{"compound": "an N vacancy with added F near the interface of h-BN on monolayer WSe2", "system": "1.9 Å into the h-BN from interface 1", "method": "HSE06+D3(BJ)", "remark": "one site in one model; this method missed its lab check", "Fermi contact coupling of 11B at the atom carrying the most spin, charge state +1 [MHz]": 439.1}